Calculated properties

Task: estimate the r²SCAN result for the Vac_O defect in o-hafnium dioxide (space group Pca21) (oxygen site having 4 hafnium neighbours, mean distance 2.18 Å, excess of spin-up over spin-down worth 0 μB at charge 0 and 1 μB at charge -1) (remark: such values missed their lab check).
Answer: Franck–Condon shift dFC in charge state 0, from the geometry of charge state -1 0.81 eV, Huang–Rhys factor for lattice relaxation after the charge-state change -1 → 0, evaluated in charge state 0 24, effective phonon frequency ħΩ for charge state 0 in the 0/-1 configuration coordinate diagram 26 meV, effective phonon frequency ħΩ for charge state -1 in the 0/-1 configuration coordinate diagram 24 meV and luminescence band width at 0 K for capture of a hole by the defect with charge -1 0.46 eV

Task: estimate the r²SCAN result for the Si_i defect in beta-trisilicon tetranitride (μ_tot(q = +1) = 1 μB, μ_tot(q = 0) = 0 μB) (remark: the spin is unsure; such values missed their lab check).
Answer: Franck–Condon shift dFC in charge state +1, from the geometry of charge state 0 1.11 eV, Huang–Rhys factor for lattice relaxation after the charge-state change 0 → +1, evaluated in charge state +1 29, effective phonon frequency ħΩ for charge state +1 in the +1/0 configuration coordinate diagram 33 meV, Franck–Condon shift dFC in charge state 0, from the geometry of charge state +1 0.80 eV, Huang–Rhys factor for lattice relaxation after the charge-state change +1 → 0, evaluated in charge state 0 16 and effective phonon frequency ħΩ for charge state 0 in the +1/0 configuration coordinate diagram 40 meV

Q: What does HSE06 give for the B_Si–Vac_Si pair in 4H-carborundum (h-site Si next to h-site Si, N↑ − N↓ equivalent to 3 μB with defect charge -2 and 2 μB with defect charge -3, not the ground-state form but a metastable one at charge -3) (remark: the spin is unsure; the pair isn't bound at some charges; such values missed their lab check)?
A: The Franck–Condon shift dFC in charge state -2, from the geometry of charge state -3 is 0.34 eV, the Huang–Rhys factor for lattice relaxation after the charge-state change -3 → -2, evaluated in charge state -2 is 5.0, the effective phonon frequency ħΩ for charge state -2 in the -2/-3 configuration coordinate diagram is 60 meV, the Franck–Condon shift dFC in charge state -3, from the geometry of charge state -2 is 0.35 eV, the Huang–Rhys factor for lattice relaxation after the charge-state change -2 → -3, evaluated in charge state -3 is 4.8 and the effective phonon frequency ħΩ for charge state -3 in the -2/-3 configuration coordinate diagram is 64 meV.

Task: estimate the r²SCAN result for Se on Si's site next to interstitial O in diamond cubic Si (space group Fd-3m) (net spin 0 μB at charge +2 and 1 μB at charge +1) (remark: such values missed their lab check).
Answer: Franck–Condon shift dFC in charge state +2, from the geometry of charge state +1 0.04 eV, Huang–Rhys factor for lattice relaxation after the charge-state change +1 → +2, evaluated in charge state +2 1.5, effective phonon frequency ħΩ for charge state +2 in the +2/+1 configuration coordinate diagram 27 meV, Franck–Condon shift dFC in charge state +1, from the geometry of charge state +2 0.04 eV, Huang–Rhys factor for lattice relaxation after the charge-state change +2 → +1, evaluated in charge state +1 1.5 and effective phonon frequency ħΩ for charge state +1 in the +2/+1 configuration coordinate diagram 26 meV